Simulation summary

According to DFT (r2SCAN), orthorhombic Ni-Cu compound NiCu3 (#65) has a formation energy from the elements of 0.06 eV atom⁻¹.
At the the RPA on formation and cohesion (on r2SCAN's orbitals) level, rhombohedral ordered MgSe0.75S0.25 (#160) shows an atomisation energy per atom within the random phase approximation (RPA) of 3.47 eV atom⁻¹ and an E_f (RPA) of -1.56 eV atom⁻¹.
According to DFT (r2SCAN), the (10-14) surface of B6P (R-3m) has a surface energy of 3.33 J/m².
At the DFT (r2SCAN) level, Y6CrGe (P21/m) shows a formation energy from the elements of -0.21 eV atom⁻¹.
At the r2SCAN+U+rVV10 level, triclinic Ge1 O7 W2 (#1) shows a maximum atomic magnetic moment μ_max of 0.87 Bohr magnetons, a μ_0M_s of 0.00 T and an energetic preference for ferromagnetism over the lowest-lying alternative ordering of -31 meV per magnetic atom.
At the DFT (r2SCAN) level, hexagonal iron diboride (FeB2) (#194) shows a crystal density of 5.65 g/cm3, a formation energy ΔE_cp relative to the most competing phases of 68 meV per atom, a cohesive energy (E_coh) of 5.79 eV atom⁻¹ and a DOS at E_F of 0.28 per eV per atom.
According to DFT (r2SCAN), orthorhombic silver zinc carbide AgZn5C3 (#26) has a net magnetization of 0.00 Bohr magnetons per atom.
According to DFT (r2SCAN), triclinic gadolinium zirconium oxide GdZrO4 (#2) has a formation energy from the elements of -3.38 eV atom⁻¹.
At the DFT (r2SCAN) level, monoclinic scandium niobium oxide ScNb2O6(10-1) (#14) shows an electron work function of 4.38 eV.
At the r2SCAN+rVV10 level, rhombohedral aluminum titanium sulfide Al2TiS4 (#160) shows a formation energy from the elements of -1.32 eV atom⁻¹.
At the DFT (r2SCAN) level, monoclinic gold gallium silicide Au2GaSi2 (#12) shows a net magnetization of 0.00 Bohr magnetons per atom.
At the DFT (r2SCAN) level, trigonal Ti-Mo-Mn-Al compound Ti3MoMn6Al2(11-21) (#156) shows a surface energy of 2.10 J/m².
According to r2SCAN+rVV10, ZnAl2TaS6 (P-1) has a net magnetization of 0.00 Bohr magnetons per atom.
According to the learned potential PET-MAD, at its own relaxed structure and not DFT's, AgLaO2 (R-3m) has a mean atomic volume of the MLFF-optimized structure of 19.29 Å³ per atom, a formation energy ΔE_f with structures relaxed and evaluated by a machine-learned interatomic potential of -2.372 eV atom⁻¹ and a MLIP energy above competing phases (MLIP-relaxed structures) of 31 meV per atom.
In experiments on Sc2S3 (Fddd), the band gap is 2.8 eV. According to hybrid DFT (HSE06), rhombohedral scandium(III) sulfide (Sc2S3) (#167) has a computed minimum direct band gap of 2.81 eV.
According to DFT (r2SCAN), trigonal O6 Re1 Si2 (#162) has a formation energy from the elements of -2.38 eV atom⁻¹.
When BeS (F-43m) is measured, the band gap is 5.5 eV. According to hybrid DFT (HSE06), hexagonal beryllium sulfide (BeS) (#186) has a computed bandgap of 4.58 eV.
At the r2SCAN+DMFT at 600 K with a fixed double counting, paramagnetic level, hexagonal mercury vanadium telluride HgVTe2 (#194) (double counting: fixed, bands: r2scan, kelvin: 600) shows a paramagnetic DMFT band gap of 0.0 eV, a largest long-lived local moment of the paramagnet along a single axis from dynamical mean-field theory of 0.76 Bohr magnetons and a largest equal-time local moment along one axis in DMFT of 1.96 Bohr magnetons.
According to r2SCAN+rVV10, monoclinic nickel gold arsenide NiAu2As2 (#14) has a formation energy from the elements of -0.01 eV atom⁻¹.
According to DFT (r2SCAN), hexagonal tricalcium silicate (Ca3SiO5) (#186) has a net magnetization of 0.00 Bohr magnetons per atom.
At the r2SCAN+rVV10 level, triclinic Cu1 Li1 Si1 Te4 Tl2 (#1) shows a formation energy from the elements of -0.37 eV atom⁻¹.
According to DFT (r2SCAN), hexagonal platinum titanium germanide Pt2TiGe (#194) has a formation energy from the elements of -0.74 eV atom⁻¹.
According to DFT (r2SCAN), Hf2ZrTaFe8 (P3m1) has a net magnetization of 1.27 Bohr magnetons per atom.
According to classical Monte Carlo in a field (on HSE06's couplings and r2SCAN+U's moments), CrVO4 (Pmn21) (couplings: orders-hse06, transition: Curie, tesla: 5) has a peak magnitude of ΔS_M for μ₀ΔH = 5 T of 16.9 J/(kg K) and a volumetric ΔS_max magnitude (0–5 T) of 79 mJ/(cm³ K).